* cluster of 3 Sn atoms on adsorbate-free Si(100) in the p(2×2) buckled-dimer reconstruction, lowest form found, unreacted with the surface: rev-vdW-DF2 (remark: the same calculation in r2SCAN+rVV10 missed its lab check; may include a change of the surface itself) binding energy per atom relative to isolated adatoms (positive = bound) 0.32 eV, E_(N−1) + E_1 − E_N (adsorbed clusters and isolated adatom) 0.52 eV
* a 2-atom Nb cluster on bare TiC(100), lowest form found, unreacted with the surface: r²SCAN+rVV10 (remark: this method missed its lab check) binding energy per atom relative to isolated adatoms (positive = bound) 0.38 eV, E_(N−1) + E_1 − E_N (adsorbed clusters and isolated adatom) 0.76 eV, per-atom energy with the bulk metal as zero 1.84 eV, E_b = (E_slab + n E_atom − E_cluster/slab)/n 4.92 eV
* a 3-atom Nb cluster on Ag(111), lowest form found, unreacted with the surface: r²SCAN+rVV10 (remark: this method missed its lab check) binding energy per atom relative to isolated adatoms (positive = bound) 1.81 eV, E_(N−1) + E_1 − E_N (adsorbed clusters and isolated adatom) 2.58 eV, per-atom energy with the bulk metal as zero 2.39 eV, E_b = (E_slab + n E_atom − E_cluster/slab)/n 4.37 eV
* a 2-atom Co cluster on bare Ge(100), with buckled dimers (p(2×2)), lowest form found, including any reaction with the surface: HSE06+D3(BJ)//r²SCAN+rVV10 (remark: the same calculation in r2SCAN+rVV10 missed its lab check; may include a change of the surface itself; an atom lies within the surface; it reacts with the surface, and a lower structure may well be missing) binding energy per atom relative to isolated adatoms (positive = bound) -0.57 eV